| formula | system | functional | remark | result |
|---|---|---|---|---|
| bare W(110) surface | reaction AlMe2(OiPr) → AlMe(OiPr)* + Me* (AlMe2(OiPr) = isopropoxodimethylaluminium) at a full inhibitor layer of (dimethylamino)trimethylsilane (bound by SiMe3(NMe2) → SiC5H14N* + ½ H2; 2.0 per nm²), A = 1.48 nm², P = 10 Pa | transition-state theory on rev-vdW-DF2//r2SCAN+rVV10 | not checked against measurements; from a constrained structure, not a true saddle; the top may be a constrained point on the way into the layer; with estimated vibrations | Arrhenius activation energy at 250 °C, relative to the adsorbed state 0.73 eV; log10 of the forward rate constant from the adsorbed state (s⁻¹) at 250 °C 5.0; log10(k_−1/s⁻¹) for the reverse step at 250 °C -0.1; log10 of the forward turnover frequency in s⁻¹ at 250 °C, neglecting the reverse reaction -4.7 |
| amorphous Si3N4 with 4.3 NH2 and 4.3 NH per nm² | reaction N-H* + Hf(NMe2)4 → N-Hf(NMe2)3* + HNMe2 (Hf(NMe2)4 = tetrakis(dimethylamido)hafnium) at a full inhibitor layer of butanal (bound by butanal → C4H8O*; 0.9 per nm²), 1.16 nm² cell, gas at 10 Pa | transition-state theory on rev-vdW-DF2//r2SCAN+rVV10 | not checked against measurements; its edge-sharing tetrahedra may be unusually reactive; one patch of a glass that a learned potential made; the slab has a lower form; with estimated vibrations | Arrhenius activation energy at 250 °C, relative to the adsorbed state 0.24 eV; log10 of the forward rate constant from the adsorbed state (s⁻¹) at 250 °C 10.8; log10(k_−1/s⁻¹) for the reverse step at 250 °C 12.0; lg of the reactive collision probability at the surface at 250 °C -5.9 |
| noncrystalline SiO₂ having OH at an areal density of 4.1 per nm², plus the surface species produced by O-H* + Ru(PhEt)(Et-chd) → O-Ru(PhEt)(Et-chd·H)* | reaction Ru(PhEt)(Et-chd·H)* + H2 → RuH(PhEt)* + Et-chd·H2, A = 1.45 nm², P = 10 Pa | transition-state theory on ωB97M-V//r2SCAN+rVV10 | not checked against measurements; a higher saddle may lie on the way; a lower path may exist; one patch of a glass that a learned potential made; the precursor's own reaction is doubtful; the slab has a lower form | Arrhenius activation energy at 250 °C, relative to the adsorbed state 0.67 eV; log10 of the forward rate constant from the adsorbed state (s⁻¹) at 250 °C 5.1; log10(k_−1/s⁻¹) for the reverse step at 250 °C 1.3; lg of the reactive collision probability at the surface at 250 °C -8.0 |
| amorphous HfO₂ film surface with an areal OH density of 6.7/nm² | reaction O-H* + Hf(NEtMe)4 → O-Hf(NEtMe)3* + HNEtMe (Hf(NEtMe)4 = tetrakis(ethylmethylamido)hafnium) at a full inhibitor layer of acetylacetone (enol) (bound by Hacac + OH* → C5H7O2* + H2O; 3.3 per nm²), less one molecule per cell,, A = 1.19 nm², P = 10 Pa | transition-state theory on optB88-vdW//r2SCAN+rVV10 | not checked against measurements; crowded by its periodic images; one patch of a glass that a learned potential made; with estimated vibrations | Arrhenius activation energy at 250 °C, relative to the adsorbed state 1.79 eV; log10 of the forward rate constant from the adsorbed state (s⁻¹) at 250 °C -9.3 |